First-principles data

[DFT-LDA] PtZn4Co4 (Cm) (remark: doubtful: it includes the strain energy of another functional's geometry): energy of mixing from PtZn8 and PtCo8 in the I4/mmm structure = -2.127 meV/atom